Relaxed structures from a DFT study of Mo on Cd's site in Mg3CdTe4 (P-43m)

They can include metastable forms and reference structures, such as a clean host or a free molecule. Learned potentials proposed many of the starting structures, and made any amorphous part.

A periodic cell (Cd5Mg18MoTe24, charge +3, net moment 1 μB), relaxed in HSE06 with forces of up to 0.10 eV/Å left:
48
Lattice="6.4584 -6.4584 6.4584 6.4584 -6.4584 -6.4584 6.4584 12.9167 0" pbc="T T T"
Te 7.925 -4.979 -4.943
Te 11.459 4.977 -4.944
Te 11.28 -1.666 -4.808
Te 8.095 1.667 -4.808
Mg 9.687 0 -3.261
Mg 9.797 -6.546 -3.204
Mg 6.373 -3.147 -3.196
Mg 13.006 3.14 -3.198
Mg 9.585 6.543 -3.203
Te 8.105 -8.092 -1.674
Te 11.252 -4.808 -1.663
Te 8.121 -1.672 -1.678
Te 11.258 1.669 -1.679
Te 8.125 4.805 -1.665
Te 11.282 8.08 -1.667
Te 14.503 -1.595 -1.602
Te 4.876 1.592 -1.599
Mg 16.044 -3.296 -0.105
Mg 3.333 3.294 -0.105
Cd 6.466 -6.467 -0.013
Cd 12.901 -6.37 -0.001
Mg 9.696 -3.22 0.006
Cd 6.568 -0.021 -0.002
Cd 12.808 0.014 -0.005
Mg 9.679 3.216 0.005
Cd 6.479 6.368 0
Mg 3.317 -3.304 0.076
Mg 16.065 3.299 0.083
Te 11.265 -8.06 1.618
Te 8.086 -4.851 1.62
Te 4.88 -1.664 1.618
Te 14.498 1.656 1.619
Te 11.296 4.841 1.618
Te 8.117 8.059 1.614
Te 11.256 -1.63 1.654
Te 8.118 1.629 1.655
Mg 9.754 -6.354 3.197
Mg 6.599 -3.164 3.192
Mg 12.897 -3.215 3.226
Mg 6.476 3.215 3.225
Mg 12.783 3.157 3.194
Mg 9.626 6.347 3.19
Mg 9.688 0.001 3.254
Te 5.006 -4.969 4.93
Te 8.075 -1.604 4.888
Te 11.303 1.602 4.89
Te 14.371 4.965 4.935
Mo 12.913 6.459 6.456

A periodic cell (Cd5Mg18MoTe24, charge -2, net moment 4 μB), relaxed in HSE06:
48
Lattice="6.4584 -6.4584 6.4584 6.4584 -6.4584 -6.4584 6.4584 12.9167 0" pbc="T T T"
Mo 12.925 6.445 -6.423
Te 8.082 -4.783 -4.78
Te 11.273 -1.64 -4.817
Te 8.091 1.647 -4.817
Te 11.28 4.79 -4.776
Mg 9.655 -6.443 -3.255
Mg 6.434 -3.228 -3.219
Mg 12.906 -3.221 -3.227
Mg 9.688 0.009 -3.235
Mg 6.456 3.22 -3.225
Mg 12.937 3.238 -3.225
Mg 9.712 6.452 -3.248
Te 11.279 -4.817 -1.655
Te 8.09 4.812 -1.66
Te 8.128 -8.12 -1.643
Te 8.097 -1.619 -1.635
Te 14.556 -1.637 -1.635
Te 4.815 1.634 -1.629
Te 11.286 1.626 -1.629
Te 11.251 8.121 -1.633
Mg 9.728 -9.728 -0.028
Cd 12.907 -6.488 0.002
Mg 9.688 -3.233 -0.01
Mg 16.17 -3.204 0.028
Cd 6.456 0.004 0
Cd 12.921 -0.014 -0.001
Mg 3.2 3.206 0.028
Mg 9.682 3.235 -0.012
Cd 6.475 6.481 0.006
Cd 12.918 6.451 -0.011
Mg 9.642 9.729 -0.025
Te 8.113 -4.792 1.645
Te 4.81 -1.617 1.617
Te 11.277 -1.638 1.636
Te 8.091 1.642 1.633
Te 14.557 1.621 1.615
Te 11.248 4.8 1.648
Te 11.254 -8.105 1.659
Te 8.117 8.11 1.662
Mg 6.446 -3.224 3.214
Mg 9.685 0.003 3.231
Mg 12.913 3.224 3.211
Mg 9.652 -6.476 3.253
Mg 9.718 6.486 3.261
Te 4.861 -4.814 4.806
Te 8.109 -1.653 4.798
Te 11.263 1.649 4.807
Te 14.52 4.804 4.788

A periodic cell (Cd5Mg18MoTe24, charge -4, net moment 4 μB), relaxed in HSE06 with forces of up to 0.11 eV/Å left:
48
Lattice="6.4584 -6.4584 6.4584 6.4584 -6.4584 -6.4584 6.4584 12.9167 0" pbc="T T T"
Mo 6.473 -6.459 -6.407
Te 8.098 -4.789 -4.78
Te 11.237 -1.686 -4.785
Te 8.122 1.704 -4.783
Te 11.279 4.803 -4.79
Mg 9.69 -6.423 -3.24
Mg 6.432 -3.234 -3.224
Mg 12.908 -3.235 -3.226
Mg 9.686 0.013 -3.246
Mg 6.448 3.239 -3.219
Mg 12.932 3.243 -3.231
Mg 9.692 6.44 -3.245
Te 8.168 -8.142 -1.684
Te 14.601 -1.662 -1.685
Te 8.107 -1.636 -1.669
Te 11.276 1.645 -1.661
Te 4.78 1.654 -1.67
Te 8.1 4.799 -1.661
Te 11.221 8.134 -1.663
Te 11.282 -4.796 -1.641
Cd 12.935 -6.536 0.049
Mg 9.69 -3.216 -0.013
Mg 16.177 -3.207 0.007
Cd 6.441 0.019 -0.025
Cd 12.931 -0.05 -0.03
Mg 3.195 3.213 0.004
Mg 9.678 3.222 -0.019
Mg 16.173 3.2 0.003
Cd 12.923 6.435 -0.045
Cd 6.455 6.514 0.039
Mg 9.655 9.718 0.003
Te 8.095 -4.771 1.627
Te 4.805 -1.627 1.639
Te 8.095 1.65 1.637
Te 14.554 1.628 1.631
Te 11.254 4.779 1.637
Te 11.181 -8.127 1.74
Te 11.264 -1.646 1.651
Te 8.175 8.13 1.733
Mg 6.443 -3.229 3.209
Mg 9.683 0.005 3.215
Mg 12.913 3.227 3.205
Mg 9.591 -6.454 3.264
Mg 9.77 6.471 3.268
Te 8.135 -1.683 4.746
Te 4.869 -4.804 4.843
Te 11.239 1.677 4.761
Te 14.508 4.794 4.826

A periodic cell (Cd5Mg18MoTe24), relaxed in HSE06:
48
Lattice="6.4584 -6.4584 6.4584 6.4584 -6.4584 -6.4584 6.4584 12.9167 0" pbc="T T T"
Te 8.032 -4.891 -4.911
Te 11.364 4.917 -4.915
Te 11.285 -1.637 -4.841
Te 8.113 1.658 -4.839
Mg 9.678 -6.461 -3.251
Mg 6.462 -3.239 -3.258
Mg 12.925 3.257 -3.261
Mg 9.713 6.481 -3.256
Mg 9.699 0.011 -3.25
Te 11.271 -4.821 -1.656
Te 8.103 -1.636 -1.668
Te 11.292 1.658 -1.662
Te 8.126 4.835 -1.662
Te 11.357 -11.338 -1.559
Te 8.104 -8.095 -1.639
Te 4.826 -4.806 -1.636
Te 1.582 -1.553 -1.561
Te 14.547 -1.629 -1.643
Te 4.846 1.646 -1.646
Mg 9.702 -9.683 0.006
Cd 6.466 -6.452 -0.007
Cd 12.92 -6.44 -0.008
Mg 3.229 -3.215 0.006
Mg 9.694 -3.217 -0.014
Mg 16.169 -3.204 -0.014
Cd 6.468 -0.011 -0.016
Cd 12.927 0.03 -0.013
Mg 3.23 3.224 -0.014
Mg 9.697 3.235 -0.01
Cd 6.487 6.453 -0.009
Te 11.281 -8.071 1.64
Te 8.099 -4.812 1.623
Te 4.841 -1.64 1.643
Te 11.291 -1.617 1.617
Te 8.098 1.637 1.62
Te 14.546 1.665 1.646
Te 11.287 4.834 1.628
Te 8.112 8.09 1.641
Mg 9.682 -6.44 3.237
Mg 6.471 -3.236 3.244
Mg 12.93 -3.211 3.213
Mg 9.698 0.011 3.221
Mg 6.459 3.229 3.217
Mg 12.917 3.26 3.25
Mg 9.711 6.464 3.246
Te 8.103 -1.618 4.823
Te 11.296 1.634 4.828
Mo 6.473 -6.444 6.445

A periodic cell (Cd5Mg18MoTe24, net moment 4 μB), relaxed in HSE06:
48
Lattice="6.4584 -6.4584 6.4584 6.4584 -6.4584 -6.4584 6.4584 12.9167 0" pbc="T T T"
Te 8.131 -4.778 -4.964
Te 11.261 4.806 -4.971
Te 11.318 -1.591 -4.828
Te 8.075 1.613 -4.829
Mg 9.676 -6.433 -3.304
Mg 6.482 -3.234 -3.299
Mg 12.908 3.258 -3.304
Mg 9.717 6.459 -3.305
Mg 9.697 0.011 -3.228
Te 8.069 -8.052 -1.695
Te 4.867 -4.846 -1.691
Te 11.26 -4.824 -1.66
Te 8.101 -1.654 -1.656
Te 11.294 1.675 -1.657
Te 8.135 4.843 -1.664
Te 14.533 -1.629 -1.643
Te 4.861 1.647 -1.639
Te 11.258 -11.241 -1.499
Te 1.677 -1.66 -1.506
Mg 9.617 -9.607 0.019
Cd 6.469 -6.451 -0.002
Cd 12.892 -6.458 -0.016
Mg 3.317 -3.288 0.017
Mg 16.096 -3.282 -0.048
Mg 9.679 -3.241 0.007
Cd 6.48 -0.012 -0.012
Cd 12.915 0.028 -0.016
Mg 3.299 3.302 -0.046
Mg 9.713 3.26 0.006
Cd 6.508 6.474 -0.014
Te 11.256 -8.062 1.649
Te 4.863 -1.647 1.646
Te 11.291 -1.629 1.612
Te 8.102 1.65 1.614
Te 14.527 1.667 1.643
Te 8.086 -4.832 1.67
Te 11.305 4.852 1.67
Te 8.138 8.085 1.65
Mg 12.935 -3.21 3.215
Mg 9.697 0.011 3.2
Mg 6.455 3.229 3.215
Mg 9.674 -6.457 3.292
Mg 6.456 -3.245 3.289
Mg 12.935 3.263 3.288
Mg 9.719 6.478 3.293
Te 8.102 -1.601 4.812
Te 11.294 1.618 4.815
Mo 6.47 -6.447 6.448

A periodic cell (Cd5Mg18MoTe24, charge +3, net moment 1 μB), relaxed in DD-RSH-CAM:
48
Lattice="6.4584 -6.4584 6.4584 6.4584 -6.4584 -6.4584 6.4584 12.9167 0" pbc="T T T"
Te 7.93 -4.97 -4.941
Te 11.455 4.968 -4.941
Te 11.274 -1.67 -4.807
Te 8.101 1.671 -4.807
Mg 9.687 0 -3.261
Mg 9.794 -6.543 -3.211
Mg 6.377 -3.151 -3.2
Mg 13.003 3.144 -3.202
Mg 9.588 6.54 -3.209
Te 8.112 -8.098 -1.679
Te 11.247 -4.806 -1.668
Te 8.123 -1.677 -1.683
Te 11.256 1.674 -1.684
Te 8.129 4.803 -1.669
Te 11.275 8.087 -1.672
Te 14.504 -1.602 -1.608
Te 4.875 1.599 -1.605
Mg 16.046 -3.291 -0.102
Mg 3.331 3.289 -0.102
Cd 6.467 -6.468 -0.016
Cd 12.901 -6.372 0
Mg 9.697 -3.219 0.003
Cd 6.567 -0.02 -0.002
Cd 12.81 0.013 -0.005
Mo 19.372 0 0
Mg 9.677 3.214 0.003
Cd 6.479 6.369 0.002
Mg 3.315 -3.299 0.075
Mg 16.067 3.294 0.082
Te 11.259 -8.066 1.623
Te 8.091 -4.848 1.625
Te 4.878 -1.669 1.625
Te 14.5 1.662 1.625
Te 11.291 4.839 1.625
Te 8.123 8.064 1.62
Te 11.253 -1.636 1.659
Te 8.12 1.635 1.659
Mg 9.754 -6.357 3.202
Mg 6.595 -3.167 3.196
Mg 12.9 -3.216 3.224
Mg 6.472 3.215 3.224
Mg 12.786 3.16 3.199
Mg 9.626 6.35 3.196
Mg 9.688 0.001 3.252
Te 5.002 -4.96 4.927
Te 8.081 -1.609 4.885
Te 11.297 1.607 4.888
Te 14.376 4.956 4.932

A periodic cell (Cd5Mg18MoTe24, charge +2, net moment 2 μB), relaxed in DD-RSH-CAM:
48
Lattice="6.4584 -6.4584 6.4584 6.4584 -6.4584 -6.4584 6.4584 12.9167 0" pbc="T T T"
Mo 6.451 -6.451 -6.45
Te 7.985 -4.928 -4.931
Te 11.385 4.93 -4.933
Te 11.266 -1.668 -4.818
Te 8.106 1.667 -4.815
Mg 9.689 0.001 -3.257
Mg 9.73 -6.519 -3.208
Mg 6.395 -3.189 -3.21
Mg 12.977 3.19 -3.211
Mg 9.645 6.522 -3.21
Te 11.246 -4.807 -1.663
Te 8.115 -1.667 -1.679
Te 11.262 1.667 -1.678
Te 8.128 4.806 -1.669
Te 8.106 -8.105 -1.642
Te 4.81 -4.811 -1.638
Te 14.52 -1.616 -1.621
Te 4.853 1.615 -1.618
Te 11.382 -11.382 -1.522
Te 7.976 11.389 -1.515
Mg 16.099 -3.259 -0.071
Mg 3.271 3.256 -0.072
Cd 6.459 -6.459 -0.002
Cd 12.9 -6.398 0.001
Mg 9.693 -3.217 0.002
Cd 6.519 -0.025 -0.003
Cd 12.858 0.023 -0.002
Mg 9.68 3.217 -0.001
Cd 6.476 6.394 -0.003
Mg 9.654 -9.649 0.069
Mg 9.717 9.652 0.065
Te 11.262 -8.062 1.648
Te 8.09 -4.822 1.626
Te 4.845 -1.659 1.645
Te 11.263 -1.63 1.646
Te 8.108 1.633 1.645
Te 14.524 1.662 1.648
Te 11.281 4.824 1.623
Te 8.108 8.068 1.643
Mg 9.704 -6.382 3.221
Mg 6.538 -3.2 3.218
Mg 12.905 -3.218 3.222
Mg 9.684 0 3.24
Mg 6.463 3.218 3.222
Mg 12.828 3.201 3.22
Mg 9.663 6.383 3.215
Te 8.077 -1.615 4.856
Te 11.293 1.612 4.857

A periodic cell (Cd5Mg18MoTe24, charge +1, net moment 3 μB), relaxed in DD-RSH-CAM:
48
Lattice="6.4584 -6.4584 6.4584 6.4584 -6.4584 -6.4584 6.4584 12.9167 0" pbc="T T T"
Te 8.013 -4.981 -4.966
Te 11.345 4.989 -4.96
Te 11.26 -1.663 -4.825
Te 8.107 1.665 -4.826
Mg 9.712 -6.513 -3.253
Mg 6.445 -3.266 -3.289
Mg 12.92 3.27 -3.29
Mg 9.685 0.002 -3.243
Mg 9.652 6.52 -3.247
Te 4.848 -4.842 -1.659
Te 11.242 -4.832 -1.659
Te 8.104 -1.695 -1.692
Te 11.268 1.696 -1.69
Te 8.127 4.832 -1.657
Te 14.524 4.84 -1.664
Te 14.499 -1.626 -1.625
Te 4.876 1.626 -1.62
Te 1.722 -1.648 -1.497
Te 17.659 1.644 -1.48
Cd 12.916 -6.425 -0.009
Mg 9.674 -3.242 0.014
Mg 16.117 -3.209 -0.035
Cd 6.516 -0.049 -0.009
Cd 12.859 0.044 -0.013
Mg 3.253 3.21 -0.037
Mg 9.697 3.243 0.015
Cd 6.459 6.423 -0.004
Cd 12.917 6.456 0.02
Mg 3.338 -3.315 0.077
Mg 16.034 3.317 0.078
Te 11.279 -8.079 1.639
Te 11.265 -1.629 1.632
Te 8.106 1.631 1.633
Te 8.092 8.085 1.641
Te 8.093 -4.844 1.682
Te 4.887 -1.682 1.673
Te 14.48 1.682 1.669
Te 11.277 4.847 1.683
Mg 12.923 -3.207 3.22
Mg 9.687 0.003 3.237
Mg 6.446 3.208 3.219
Mg 9.738 -6.433 3.253
Mg 6.484 -3.265 3.305
Mg 12.884 3.263 3.302
Mg 9.639 6.442 3.258
Te 8.102 -1.637 4.85
Te 11.273 1.638 4.856
Mo 12.917 6.451 6.302

A periodic cell (Cd5Mg18MoTe24, net moment 2 μB), relaxed in DD-RSH-CAM:
48
Lattice="6.4584 -6.4584 6.4584 6.4584 -6.4584 -6.4584 6.4584 12.9167 0" pbc="T T T"
Te 8.046 -4.886 -4.947
Te 11.28 4.909 -4.931
Te 11.275 -1.64 -4.82
Te 8.088 1.641 -4.823
Mg 9.672 -6.464 -3.286
Mg 6.476 -3.272 -3.29
Mg 12.879 3.28 -3.296
Mg 9.681 6.488 -3.264
Mg 12.899 -3.246 -3.233
Mg 9.683 0.003 -3.232
Mg 6.47 3.249 -3.231
Te 4.85 -4.839 -1.656
Te 11.251 -4.841 -1.652
Te 8.107 -1.681 -1.667
Te 11.264 1.682 -1.666
Te 14.526 4.839 -1.671
Te 1.716 -1.68 -1.563
Te 14.512 -1.635 -1.634
Te 4.867 1.636 -1.624
Te 8.115 4.841 -1.644
Te 17.683 1.664 -1.508
Cd 6.462 -6.462 0.015
Cd 12.915 -6.458 -0.012
Mg 3.304 -3.286 0.039
Mg 9.678 -3.251 0.016
Mg 16.119 -3.217 -0.005
Cd 6.493 -0.041 -0.007
Cd 12.882 0.033 -0.014
Mg 3.249 3.213 -0.006
Mg 9.694 3.253 0.019
Mg 16.063 3.294 0.046
Cd 6.461 6.456 0.002
Te 11.284 -8.089 1.641
Te 11.272 -1.633 1.632
Te 8.1 1.635 1.635
Te 8.101 -4.844 1.682
Te 4.867 -1.668 1.668
Te 14.496 1.666 1.656
Te 11.275 4.846 1.684
Te 8.093 8.099 1.652
Mg 9.69 0.003 3.233
Mg 9.725 -6.469 3.271
Mg 6.462 -3.267 3.3
Mg 12.912 3.259 3.298
Mg 9.666 6.477 3.278
Te 8.114 -1.64 4.833
Te 11.265 1.64 4.844
Mo 12.919 6.427 6.334

A periodic cell (Cd5Mg18MoTe24, net moment 4 μB), relaxed in DD-RSH-CAM with forces of up to 0.13 eV/Å left:
48
Lattice="6.4584 -6.4584 6.4584 6.4584 -6.4584 -6.4584 6.4584 12.9167 0" pbc="T T T"
Te 8.117 -4.813 -4.946
Te 11.231 4.826 -4.939
Te 11.29 -1.625 -4.811
Te 8.073 1.626 -4.815
Mg 9.673 -6.459 -3.286
Mg 6.479 -3.261 -3.288
Mg 12.881 3.268 -3.291
Mg 9.686 6.475 -3.274
Mg 12.901 -3.244 -3.233
Mg 9.682 0.003 -3.23
Mg 6.469 3.247 -3.23
Te 4.855 -4.847 -1.665
Te 11.249 -4.837 -1.655
Te 8.108 -1.678 -1.662
Te 11.261 1.679 -1.661
Te 14.521 4.845 -1.675
Te 1.727 -1.714 -1.556
Te 14.511 -1.637 -1.636
Te 4.865 1.636 -1.626
Te 8.118 4.839 -1.648
Te 17.663 1.695 -1.522
Cd 6.462 -6.463 0.019
Cd 12.908 -6.458 -0.016
Mg 3.316 -3.305 0.049
Mg 9.679 -3.252 0.016
Mg 16.086 -3.255 -0.022
Cd 6.493 -0.036 -0.005
Cd 12.882 0.028 -0.016
Mg 3.281 3.255 -0.022
Mg 9.693 3.254 0.019
Mg 16.056 3.308 0.048
Cd 6.467 6.457 0.001
Te 11.276 -8.081 1.648
Te 11.271 -1.636 1.633
Te 8.101 1.638 1.636
Te 8.098 -4.84 1.685
Te 4.864 -1.664 1.666
Te 14.5 1.663 1.655
Te 11.274 4.845 1.686
Te 8.097 8.091 1.658
Mg 9.69 0.003 3.228
Mg 9.713 -6.466 3.28
Mg 6.462 -3.256 3.3
Mg 12.907 3.25 3.293
Mg 9.669 6.475 3.286
Te 8.112 -1.63 4.828
Te 11.266 1.631 4.839
Mo 12.918 6.444 6.351

A periodic cell (Cd5Mg18MoTe24, charge -1, net moment 5 μB), relaxed in DD-RSH-CAM:
48
Lattice="6.4584 -6.4584 6.4584 6.4584 -6.4584 -6.4584 6.4584 12.9167 0" pbc="T T T"
Te 8.111 -4.786 -4.799
Te 11.289 -1.616 -4.831
Te 8.1 1.637 -4.833
Te 11.276 4.805 -4.794
Mg 9.672 -6.433 -3.252
Mg 9.719 6.459 -3.251
Mg 6.471 -3.232 -3.241
Mg 9.695 0.013 -3.234
Mg 6.47 3.232 -3.235
Mg 12.92 3.25 -3.242
Te 14.58 -1.635 -1.657
Te 4.816 1.656 -1.65
Te 8.113 -8.09 -1.64
Te 4.824 -4.81 -1.635
Te 11.294 -4.816 -1.647
Te 8.102 -1.621 -1.639
Te 11.292 1.639 -1.636
Te 8.102 4.836 -1.648
Mg 9.716 -9.704 -0.026
Cd 6.472 -6.45 -0.018
Cd 12.924 -6.474 -0.013
Mg 3.218 -3.193 -0.027
Mg 9.694 -3.228 -0.014
Mg 16.176 -3.205 0.019
Mo 0.008 0.005 0.002
Cd 6.456 0.021 -0.011
Cd 12.943 -0.005 -0.014
Mg 3.215 3.225 0.019
Mg 9.702 3.249 -0.014
Cd 6.471 6.487 -0.011
Te 11.286 -8.092 1.629
Te 8.107 -4.806 1.63
Te 4.825 -1.614 1.623
Te 11.287 -1.634 1.629
Te 14.565 1.637 1.623
Te 8.109 1.655 1.629
Te 11.288 4.83 1.63
Te 8.107 8.112 1.627
Mg 9.679 -6.47 3.229
Mg 6.441 -3.228 3.221
Mg 9.699 0.012 3.221
Mg 6.463 3.246 3.222
Mg 12.949 3.249 3.221
Mg 9.716 6.495 3.228
Te 8.113 -8.099 4.789
Te 4.823 -4.797 4.793
Te 8.112 -1.635 4.799
Te 11.284 1.655 4.804

A periodic cell (Cd5Mg18MoTe24, charge +4), relaxed in DD-RSH-CAM:
48
Lattice="6.4584 -6.4584 6.4584 6.4584 -6.4584 -6.4584 6.4584 12.9167 0" pbc="T T T"
Mo 6.451 -6.45 -6.449
Te 7.914 -4.993 -4.992
Te 11.453 5.002 -4.998
Te 11.276 -1.673 -4.793
Te 8.095 1.673 -4.793
Mg 9.686 0.001 -3.269
Mg 9.839 -6.562 -3.137
Mg 6.337 -3.087 -3.131
Mg 13.03 3.088 -3.132
Mg 9.532 6.568 -3.136
Te 8.1 -8.09 -1.676
Te 11.256 -4.774 -1.658
Te 8.142 -1.67 -1.675
Te 11.232 1.668 -1.673
Te 8.118 4.774 -1.662
Te 11.276 8.086 -1.667
Te 14.51 -1.58 -1.594
Te 4.866 1.581 -1.588
Te 11.462 -11.444 -1.458
Mg 15.997 -3.345 -0.144
Mg 3.371 3.342 -0.14
Cd 6.462 -6.463 -0.021
Cd 12.907 -6.341 -0.004
Mg 9.698 -3.212 0.016
Cd 6.598 -0.007 0
Cd 12.778 0 -0.004
Mg 9.673 3.212 0.015
Cd 6.47 6.336 -0.003
Mg 9.562 -9.563 0.133
Mg 3.354 -3.352 0.13
Te 11.275 -8.054 1.617
Te 8.071 -4.841 1.613
Te 4.859 -1.636 1.613
Te 14.506 1.637 1.611
Te 11.301 4.842 1.611
Te 8.093 8.063 1.613
Te 11.244 -1.638 1.673
Te 8.128 1.639 1.674
Mg 9.793 -6.299 3.137
Mg 6.632 -3.097 3.13
Mg 12.733 3.093 3.128
Mg 9.579 6.305 3.131
Mg 12.883 -3.225 3.225
Mg 6.486 3.223 3.225
Mg 9.687 0 3.255
Te 8.062 -1.603 4.892
Te 11.311 1.601 4.896
Te 14.352 4.999 5.013

A periodic cell (Cd5Mg18MoTe24, charge -2, net moment 2 μB), relaxed in DD-RSH-CAM:
48
Lattice="6.4584 -6.4584 6.4584 6.4584 -6.4584 -6.4584 6.4584 12.9167 0" pbc="T T T"
Te 11.412 4.945 -4.924
Te 11.257 -1.664 -4.843
Te 8.117 1.681 -4.814
Te 8.083 -4.8 -4.72
Mg 9.698 0.011 -3.252
Mg 12.917 3.289 -3.294
Mg 9.75 6.446 -3.291
Mg 9.679 -6.477 -3.239
Mg 6.418 -3.221 -3.207
Mg 12.895 -3.228 -3.232
Mg 6.448 3.218 -3.22
Te 11.287 1.665 -1.676
Te 8.12 4.811 -1.688
Te 14.587 4.77 -1.675
Te 11.272 -4.817 -1.643
Te 14.542 -1.661 -1.626
Te 8.112 -1.614 -1.642
Te 4.825 1.627 -1.614
Te 17.679 1.629 -1.636
Te 11.242 8.109 -1.643
Cd 6.479 -6.478 0.006
Cd 12.91 -6.469 0.027
Mg 9.681 -3.232 0.007
Cd 6.451 -0.024 0.016
Cd 12.9 0.006 -0.023
Mg 3.153 3.156 0.015
Mg 9.68 3.227 -0.009
Mg 16.15 3.222 0.006
Cd 6.481 6.447 -0.012
Mg 9.666 9.692 -0.007
Mg 16.212 -3.158 0.051
Te 4.831 -1.661 1.647
Te 11.274 -1.63 1.645
Te 8.09 1.633 1.641
Te 14.544 1.614 1.624
Te 8.087 8.094 1.644
Te 11.237 -8.08 1.682
Te 8.123 -4.772 1.683
Te 11.221 4.776 1.678
Mg 9.67 -0.011 3.248
Mg 12.893 3.2 3.226
Mg 9.67 6.455 3.249
Mg 9.607 -6.455 3.308
Mg 6.447 -3.289 3.294
Te 8.089 -1.654 4.825
Te 11.249 1.633 4.834
Te 14.525 4.745 4.801
Mo 6.618 -6.305 6.323

A periodic cell (Cd5Mg18MoTe24, charge -2, net moment 4 μB), relaxed in DD-RSH-CAM:
48
Lattice="6.4584 -6.4584 6.4584 6.4584 -6.4584 -6.4584 6.4584 12.9167 0" pbc="T T T"
Mo 6.499 -6.448 -6.422
Te 8.121 -4.767 -4.771
Te 11.284 -1.633 -4.815
Te 8.099 1.654 -4.806
Te 11.272 4.808 -4.805
Mg 12.918 3.25 -3.254
Mg 9.713 6.455 -3.255
Mg 9.663 -6.447 -3.241
Mg 6.441 -3.239 -3.224
Mg 12.904 -3.23 -3.219
Mg 9.689 0.006 -3.227
Te 8.098 4.803 -1.661
Te 14.577 4.791 -1.668
Te 11.277 -4.815 -1.63
Te 8.099 -1.629 -1.635
Te 14.562 -1.644 -1.647
Te 4.804 1.64 -1.641
Te 11.282 1.641 -1.639
Te 11.263 8.106 -1.646
Cd 12.926 -6.482 0.015
Mg 9.684 -3.226 0.015
Mg 16.168 -3.201 0.022
Cd 6.438 0 -0.004
Cd 12.932 -0.003 -0.01
Mg 3.215 3.221 0.025
Mg 9.676 3.22 0.003
Mg 16.173 3.199 -0.047
Cd 12.93 6.439 0.028
Cd 6.479 6.477 -0.014
Mg 9.651 9.706 -0.048
Te 11.26 -8.115 1.647
Te 4.791 -1.63 1.616
Te 11.282 -1.628 1.641
Te 8.078 1.632 1.644
Te 14.563 1.638 1.619
Te 8.106 8.112 1.643
Te 8.121 -4.768 1.682
Te 11.225 4.775 1.676
Mg 9.661 -6.487 3.238
Mg 6.419 -3.221 3.224
Mg 12.903 -3.233 3.234
Mg 9.675 -0.007 3.234
Mg 12.916 3.225 3.225
Mg 9.706 6.488 3.249
Te 4.843 -4.822 4.806
Te 8.101 -1.656 4.803
Te 11.257 1.643 4.807
Te 14.535 4.801 4.785

A periodic cell (Cd5Mg18MoTe24, charge -4), relaxed in DD-RSH-CAM with forces of up to 0.14 eV/Å left:
48
Lattice="6.4584 -6.4584 6.4584 6.4584 -6.4584 -6.4584 6.4584 12.9167 0" pbc="T T T"
Mo 6.749 -6.167 -6.092
Te 11.472 4.975 -4.977
Te 8.119 1.654 -4.835
Te 8.216 -4.558 -4.642
Mg 9.785 6.443 -3.365
Mg 9.643 -6.49 -3.282
Mg 9.687 -0.022 -3.27
Mg 12.911 3.3 -3.327
Mg 6.272 -3.233 -3.224
Mg 12.893 -3.244 -3.23
Te 11.279 -4.854 -1.655
Te 14.587 -1.687 -1.653
Te 8.07 -1.647 -1.672
Te 4.821 1.643 -1.674
Te 11.284 1.647 -1.701
Te 14.624 4.727 -1.676
Te 8.138 4.807 -1.735
Te 11.147 8.129 -1.605
Te 11.517 -11.511 -1.397
Te 7.83 11.465 -1.391
Cd 12.961 0.007 -0.059
Mg 16.252 3.113 -0.092
Mg 3.213 3.251 -0.081
Mg 9.553 9.791 -0.051
Mg 9.661 -3.265 -0.025
Cd 6.43 -0.02 -0.013
Mg 9.706 3.251 -0.031
Cd 12.926 6.424 -0.03
Cd 6.569 6.525 -0.012
Cd 12.876 -6.599 0.067
Mg 16.255 -3.17 0.075
Te 4.809 -1.664 1.633
Te 11.283 -1.636 1.577
Te 14.555 1.649 1.611
Te 8.093 1.651 1.604
Te 4.856 4.819 1.592
Te 8.071 -4.754 1.686
Te 11.249 4.761 1.7
Te 8.189 8.11 1.737
Te 11.06 -8.099 1.756
Mg 12.923 -3.231 3.188
Mg 9.698 -0.003 3.196
Mg 6.322 -3.321 3.322
Mg 13.005 3.288 3.308
Mg 9.478 -6.482 3.383
Mg 9.818 6.507 3.364
Te 8.098 -1.661 4.712
Te 11.272 1.644 4.786

A periodic cell (Cd5Mg18MoTe24, charge -4, net moment 4 μB), relaxed in DD-RSH-CAM:
48
Lattice="6.4584 -6.4584 6.4584 6.4584 -6.4584 -6.4584 6.4584 12.9167 0" pbc="T T T"
Mo 6.484 -6.427 -6.178
Te 11.324 -1.528 -4.827
Te 11.122 4.764 -4.805
Te 8.226 -4.75 -4.686
Mg 9.603 0.09 -3.304
Mg 12.834 3.252 -3.314
Mg 12.907 -3.142 -3.222
Mg 9.8 6.573 -3.198
Mg 9.821 -6.468 -3.11
Mg 6.422 -3.351 -3.089
Te 14.48 4.789 -1.766
Te 4.814 1.694 -1.66
Te 8.083 4.864 -1.703
Te 11.264 -4.563 -1.586
Te 8.115 -1.585 -1.638
Te 14.573 -1.615 -1.616
Te 11.268 1.619 -1.637
Te 1.605 -1.598 -1.523
Te 11.474 7.855 -1.42
Cd 11.871 -7.424 -0.987
Mg 9.94 -9.498 -0.212
Mg 3.321 -3.28 -0.165
Cd 6.408 0.01 -0.07
Mg 9.606 3.213 -0.06
Cd 6.459 6.534 -0.078
Cd 13.028 0.093 0.042
Mg 16.049 -3.332 0.063
Mg 9.683 -3.082 0.085
Mg 3.26 3.257 0.054
Cd 7.165 -7.026 0.756
Te 14.389 -4.969 1.506
Te 4.793 -1.624 1.532
Te 8.048 1.641 1.642
Te 14.712 1.754 1.564
Te 8.103 8.139 1.59
Te 11.372 -1.522 1.666
Te 11.076 4.75 1.652
Te 8.1 -4.506 1.832
Te 11.286 -8.126 1.894
Mg 12.987 -3.288 3.149
Mg 13.072 3.434 3.091
Mg 9.555 -6.46 3.237
Mg 9.666 6.507 3.232
Mg 9.777 0.104 3.256
Mg 6.311 -2.963 3.498
Te 11.369 1.805 4.765
Te 11.349 7.949 4.812
Te 8.332 -1.507 4.888
